DFT results

## trirutile-type Al2TeO6
r2SCAN results
⟨V_Bader⟩(Al): 3.2 Å^3
⟨V_Bader⟩(Te): 8.2 Å^3
⟨V_Bader⟩(O): 12.0 Å^3

## ThCdAsN in R-3m
r2SCAN results
occupation n_6d per Th atom: 1.8
occupied Th 6d band center relative to the valence band maximum: -3.06 eV
occupation n_5f per Th atom: 0.6
occupied Th 5f band center relative to the valence band maximum: -1.96 eV
occupation n_4d per Cd atom: 10
occupied Cd 4d band center relative to the valence band maximum: -8.98 eV

## ZrPt2 in I4/mmm
r2SCAN results
lightness in the CIE L*a*b* color space: 71
redness (a*): 1
CIE 1976 b* coordinate: -3
metric chroma C*_ab: 3

## AcCrTeO6 in P312
r²SCAN+U results
conduction-band effective mass: 0.66 m_e